| formula | case | method | remark | isotropic hyperfine parameter a for ¹¹B [MHz] | ¹¹B anisotropic hyperfine constant b (A∥ = a + 2b) [MHz] |
|---|---|---|---|---|---|
| c-boron nitride | O substitutional on N paired with a Si substitutional on B, charge +1, spin 1/2, about Cs symmetry, nucleus: B with 4 N at 1.55 to 1.57 Å, 2.39 Å from the atom with the most spin, mean of 2 alike | r2SCAN on HSE06 geometries | this charge is never the stable one; in a test radical the isotropic part was over 25% off the all-electron value | 18.5 | 1.99 |